DFT results

## C2H6AlBr3Te (Pbcm)
r²SCAN+rVV10 results
effective electron mass in the c direction: 0.57 m_0
electron effective mass along the a axis: 0.96 m_0
electron effective mass along [010]: 1.3 m_0

## CuCoGaF6 (P-31c)
r²SCAN+U results
me* (∥ ab): 0.52 m_0
effective electron mass in the c direction: 0.59 m_0

## Am2GeMoO8 (I-4)
r2SCAN meta-GGA results
me* (∥ ab): 2.7 m_0
effective electron mass in the c direction: 2.0 m_0

## BaB2TeO6 (R-3)
r2SCAN meta-GGA results
me* (∥ ab): 0.63 m_0
effective electron mass in the c direction: 1.4 m_0